With HISS + transition-state theory with a kT/h prefactor, we obtain for a near-interface Si dangling bond with Si-Ge, Si-O and Si-Si back bonds in the stack of SiO2 on Si0.5Ge0.5(001) biaxially strained to match Si (0.7 Å into the Si0.5Ge0.5 from interface 2, total charge -1, reaction: Si-H → H in one of that atom's back bonds) (remark: one path at one site in one model; a carrier stays in the bands, so the reacting atoms have another charge; the same calculation in HSE06 missed its lab check) a common logarithm of the forward rate coefficient in s⁻¹, with zero-point correction, at 125 °C of -13.8 and a common logarithm of the forward rate coefficient in s⁻¹, with zero-point correction, at 400 °C of -2.6.

Calculations on a near-interface Si-O bond in HfO2/SiO2 on Si(110) (1.0 Å into the amorphous SiO2 from interface 1, the upper (110) face of Si against SiO2, total charge 0, reaction: among the atoms of Si-O + H2O, a step that breaks O-H and forms O-H, O-Hf and Si-O) with HISS + transition-state theory with a kT/h prefactor (remark: one path at one site in one model; a more direct path may be much lower; an end point may not be fully relaxed; may include a change elsewhere in the stack; not checked against measurements) yield a common logarithm of the forward rate coefficient in s⁻¹, with zero-point correction, at 125 °C of 4.9, a common logarithm of the forward rate coefficient in s⁻¹, with zero-point correction, at 400 °C of 8.4, a base-10 logarithm of the reverse rate constant (s⁻¹) including zero-point energy at 125 °C of 9.4 and a base-10 logarithm of the reverse rate constant (s⁻¹) including zero-point energy at 400 °C of 11.1.